Crystal, Symmetry, Case, Method, Largest lasting moment of a d shell in the paramagnet [μB], Largest instantaneous moment of a d shell [μB], Mass enhancement of the quasiparticles
Ca2Ni2Re, C2/m, in the unit cell of Ca2MnNi2, PBEsol+DMFT, 0.086, 0.995, 1.173